First-principles data

GGA-PBEsol gives Mn3Co13 [Cmm2] (remark: doubtful) a density of states within about 0.4 eV of the Fermi level of 1.285 states/eV per atom, a spin polarisation near the Fermi level of -6.49 % and a largest spin moment on one atom of 1.518 μB.
HSE06 predicts that La3CuO6 [P2/m] has a calculated band gap of 2.14 eV.
HSE06 gives tetragonal perovskite BaTiO3 (+3.6% [100]/[001] shear strain) a calculated band gap of 3.59 eV. When unstrained BaTiO3 (tetragonal, P4mm) is measured, the band gap is 3.2 eV (approximate).
MACE-MPA-0 (machine-learned potential) gives In2 Mg3 Pd4 [P-3m1] a bulk modulus of 87 GPa.